DFT results

Calculations on carbon dioxide in R3̄m, no. 166 with HSE06+D3 yield a density of 1.577 g/cm³, a mean distance to the nearest neighbour of 1.163 Å, a shortest distance from O to its first shell of neighbours of 1.163 Å and a longest distance from O to its first shell of neighbours of 1.163 Å. In experiments on CO2 (solid, Pa-3), the density is 1.568 g/cm³ (solid). With AM05, we obtain for Pt₂Mg₃ in P3̄m1, no. 164 an elastic constant C33 of 184.1 GPa, an elastic constant C44 of 38.68 GPa, a Poisson's ratio (Hill average) of 0.309, a longitudinal speed of sound in a polycrystal of 4.201 km/s, a transverse speed of sound in a polycrystal of 2.209 km/s and an elastic Debye temperature of 278.9 K. With DFT (r2SCAN), we obtain for Ga₂B₃N₃P₂ in I4̄m2, no. 119 (remark: doubtful: it relaxed to a cell whose proportions differ from the given one's by over 8%) a volume of 10.3 Å³/atom. With vdW-DF-cx, we obtain for SrRu2O6 in P-31m a formation energy of -1.67 eV/atom.